compound, symmetry, case, theory, remark, result
Si2H6* → SiH3SiH2* + H* on Mo(111), -, -, optB88-vdW//rev-vdW-DF2, the same calculation in rev-vdW-DF2 missed its lab check; it probably has a faster way to split, activation barrier relative to the adsorbed reactant 0.04 eV; energy of the activated complex relative to the reactant in the gas phase -1.84 eV
ruthenium aluminide (RuAl), Pm-3m, "Cu randomly substituted for Ru, defect-to-lattice-site ratio 11.8:100, corresponding to 24% of the ruthenium positions", PBEsol, -, typical Cu–Cu nearest-neighbor distance 3.07 angstrom; typical nearest-neighbor distance from Cu to Ru 2.87 angstrom; typical nearest-neighbor distance from Cu to Al 2.57 angstrom; typical Ru–Ru nearest-neighbor distance 2.97 angstrom; typical nearest-neighbor distance from Ru to Al 2.52 angstrom; typical Al–Al nearest-neighbor distance 2.88 angstrom
reaction Ti(OH)3(g) + e⁻ → Ti(OH)2(g) + OH⁺(g) + 2e⁻, -, -, PBE0-D3(BJ)//ωB97X-D3(BJ), not checked against measurements, thermodynamic threshold energy at 0 K 17.92 eV
(101)-oriented α-cristobalite SiO2 with a single-silanol surface concentration of 4.9 × 10¹⁴ cm⁻², -, "N atom (in C6H20HfN3O3Sn; bonded to 2 C and Hf; one of 2 alike) of the adsorbed product of the step Sn-O-H* + Hf(NMe2)4 → Sn-O-Hf(NMe2)3* + HNMe2 (earlier: SnCl4 binds at O-H and loses Cl as HCl, then H2O replaces the grafted group's Cl with OH, releasing HCl (three times)), adsorbate coverage of 0.61 per nm²", PBEsol ΔSCF on r2SCAN+rVV10 geometries, "its lab check passed, but had no case like this; the product may have lower forms", nitrogen 1s ionisation energy referred to the adsorbate-free surface's vacuum level after calibration against a single measured line 403.43 eV
the first transition state in the aqueous cleavage of the Si-O bond of Si(OH)2-O in the ring Si(OH)2O(SiH2O)4 (a cluster model of SiO2) by water (helped by H3PO4), -, "3 further explicit waters, etchant at 1 mol/L, associative path; at this point: Si-O forms", ωB97M-V/SMD//B3LYP-D4, -, Si(central)–O(leaving) Wiberg index 0.70; partial charge on the central Si from IAO population analysis 1.91 e; partial charge on the leaving oxygen from intrinsic atomic orbital analysis -1.01 e; WBI of the forming Si–O bond 0.18
H-terminated Si(100)-(2×1) (one H per dimer atom), -, "etch step (*Si)2(*SiH)CH + HCl(g) → (*Si)(*SiH)CH2 + *SiCl (HCl breaking the C-Si back bond; C in place of the reacting Si atom), A_cell = 1.18 nm²", transition-state theory on HSE06-D3(BJ)//r2SCAN+rVV10, r2SCAN+rVV10 missed its lab check on barriers, log base 10 of the number of barrier crossings per second per open site from the gas at 25 °C and 1 Torr -15.0; log base 10 of the number of barrier crossings per second per open site from the gas at 250 °C and 1 Torr -7.3; log base 10 of the number of barrier crossings per second per open site from the gas at 600 °C and 1 Torr -3.1; log10 of the rate constant in s⁻¹ for reaction from the adsorbed state at 25 °C -9.8; log10 of the rate constant in s⁻¹ for reaction from the adsorbed state at 250 °C -0.4; log10 of the rate constant in s⁻¹ for reaction from the adsorbed state at 600 °C 4.5
polar orthorhombic (Pca21) ZrO2, -, "(001) film, equibiaxial strain -3%, single domain, long axis labelled 1, polarization axis labelled 3 with its sense taken from the fluorite parent", r2SCAN, not checked against measurements; functionals disagree widely, "piezoelectric strain coefficient d33,f of a clamped thin film, normal to the film plane -0.84 pm/V"
asymmetric 48.2° grain boundary (5 -7 1)/(-1 -1 1) (Σ15) in fluorite CoSi2, -, -, r2SCAN, not checked against measurements, γGB 1.15 J/m²
aqueous [In(S2O3)(H2O)5]⁺ ion, -, "octahedral, singlet, ligand bound by 1 S; ligand, in any protonation state: thiosulfate", B3LYP-D4/C-PCM with no outer waters, -, In–ligand bond length (S donor) 2.487 angstrom; d_min(In–OH2) 2.231 angstrom; length of the longest indium–water bond 2.254 angstrom
gas-phase dissociative attachment (e + AsH(CF3) → CF3⁻ + AsH), -, -, PBE0-D3(BJ)//ωB97X-D3(BJ), not checked against measurements, thermodynamic threshold energy at 0 K 0.94 eV
O vacancy occupied by two H in amorphous In-Ga-Zn oxide with In:Ga:Zn = 5:1:3, -, averaged over sites, DD-PBE0 + transition-state theory with r2SCAN prefactors, a learned potential made the glass; not checked against measurements; a larger cell would probably lower r2SCAN's barrier at most sites, "log10 rate constant (s⁻¹) for the lowest-barrier conversion of two metal-bound H into one metal-bound H and a hydroxyl, q = 0, T = 100 °C -4.6; log10 rate constant (s⁻¹) for the lowest-barrier conversion of two metal-bound H into one metal-bound H and a hydroxyl, q = 0, T = 250 °C 0.4; log10 rate constant (s⁻¹) for the lowest-barrier conversion of two metal-bound H into one metal-bound H and a hydroxyl, q = 0, T = 400 °C 3.3"
otherwise clean Al0.5Ga0.5As(110), -, "reaction H* + H* → H2(g) (recombinative desorption) at two bonded surface atoms (Ga-H and As-H), 1.36 nm² cell", r2SCAN+rVV10, one random arrangement of the alloy, "transition-state interatomic distance of the H–H bond made in the reaction 1.17 angstrom; R(Ga-H) in the transition-state geometry, bond broken 1.67 angstrom; R(As-H) in the transition-state geometry, bond broken 1.82 angstrom; lower bound on ν_imag at the transition state 1087 cm-1"
"H loss from cyclo[C(CH2CH3)CH2CH2CH2CH2]* to the surface, giving cyclo[C(CH2CH3)CH2CH2CH2CH]* + H*, on Ni/Si-terminated NiSi(111)", -, -, harmonic transition-state theory on r2SCAN+rVV10//rev-vdW-DF2, the same calculation in rev-vdW-DF2 missed its lab check on barriers, "200 °C forward rate constant, log10(k/s⁻¹) 0.4; 300 °C forward rate constant, log10(k/s⁻¹) 2.6; 400 °C forward rate constant, log10(k/s⁻¹) 4.1; common logarithm of the rate constant of the back reaction in s⁻¹ per site, at 300 °C and unit coverages -1.8"
gas-phase reaction PH2(SH) → PH + H2S, -, -, r2SCAN-D4//PBE0-D3(BJ), not checked against measurements; the products need a change of spin, "ΔH^‡(298 K), single step 235.8 kJ mol⁻¹"
amorphous In-Ga-Zn oxide (In:Ga:Zn = 1:4:1), -, "O atom (bonded to 3 Ga; 3.14 Å from the defect) at an O vacancy holding one H (charge +1; as H on metal; the missing O was bonded to 1 In and 2 Ga; nearest metals Ga at 1.9 Å, In at 2.5 Å, Ga at 2.9 Å, Ga at 2.9 Å and Ga at 3.3 Å)", HSE06 on r2SCAN geometries, such values missed their lab check; a learned potential made the glass, oxygen-17 quadrupolar coupling C_Q 5.13 MHz
Si DB with Si_2O backbonding near the SiO2/Si(001) interface, -, "1.2 Å into the Si from interface 1, total charge 0, reaction: Si• + NH3 → Si-NH2 + H", r2SCAN+rVV10, "one path at one site in one model; the released atom ends up bonded, not free; an end point may not be fully relaxed; the path dips below its end; not checked against measurements", energy change from the isolated neutral dangling bond and gaseous NH3 to the final state -0.53 eV
"SiH4/Pd(111), clean surface", -, "coverage 0.95 per nm², reacted: split into SiH (on Pd) and 3 × H (on Pd), 3 Si-H bonds opened", rev-vdW-DF2, the same calculation in r2SCAN+rVV10 missed its lab check, energy change on reactive adsorption of the gas-phase molecule (negative if exothermic) -3.24 eV
Zn-Zr co-doped wurtzite AlN with 16.7% Zn and 16.7% Zr on the cation sites, -, "(0001) epitaxial film, -2% biaxial strain, alloy modeled by one Al32Zn8Zr8N48 SQS", r2SCAN+rVV10, this method missed its lab check, electromechanical coupling coefficient k_t² 6.5 %
alpha-alumina, -, "nearest-neighbor C_O–N_O pair, charge +2, spin 1/2, about C1 symmetry, nucleus: Al with 5 O at 1.84 to 1.99 Å and 1 C at 2.15 Å, 2.15 Å from the atom with the most spin", r2SCAN on HSE06 geometries, the isotropic part lacks core polarization, isotropic ²⁷Al HFCC 28.7 MHz; ²⁷Al dipolar hyperfine coupling b (A∥ = a_iso + 2b) 6.16 MHz
Al2Ca, Fd-3m, Va_Al, r2SCAN, -, defect relaxation volume (192-site supercell) -0.7 Å³; shortest vacancy–Al distance 2.86 angstrom
amorphous InGaZnO4 with 6.9 OH per nm², -, "Cl atom (bonded to Si; Cl-Si 2.14 Å; one of 2 alike) of intact adsorbed SiHCl3, coverage 0.86 per nm²", HSE06 ΔSCF on r2SCAN+rVV10 geometries, "its lab check passed, but had no case like this; one small patch, and a learned potential made the glass; the surface is metastable, as it has a lower form; at best metastable, as a reacted form is lower; a bond of the surface opens", chlorine 2p3/2 ionisation energy referred to the adsorbate-free surface's vacuum level after calibration against a single measured line 203.99 eV
Gd-doped wurtzite GaN with Gd on 8.33% of cation sites, -, "(0001) layer biaxially strained by +2%, one quasi-random Ga44Gd4N48 structure, one polar domain", r2SCAN+rVV10, -, clamped-ion piezoelectric constant e33 -0.79 C m⁻²; ion-relaxation contribution to e33 2.13 C m⁻²; C33 at fixed internal atomic coordinates 398 GPa
IrCl + Cl⁺ + 2e⁻ channel in the electron ionization of gas-phase IrCl2, -, -, CCSD(T)//ωB97X-D3(BJ), not checked against measurements, thermodynamic threshold energy at 0 K 16.86 eV
polar orthorhombic (Pca21) Hf0.5Zr0.5O2 with Ba on 3.12% of the cation sites and compensating vacancies on 1.56% of the O sites, -, "(001) epitaxial film, -3% biaxial strain, alloy modeled by one Zr16Hf15BaO63 SQS", PBEsol, not checked against measurements, unit-cell dimension a 5.104 angstrom; cell length b 4.886 angstrom; unit-cell edge c 5.192 angstrom